{"formula": "low-density amorphous structure of InGaZnO₄ at 4.75 grams per cubic centimetre", "case": "Ga atom (bonded to 4 O at 1.81 to 1.88 Å), defect-free, melt-quenched sample 5", "xc": "r2SCAN", "remark": "such values missed their lab check; a learned potential made the glass", "⁷¹Ga quadrupole coupling constant (C_Q) [MHz]": 16.9, "electric field gradient asymmetry parameter": 0.82}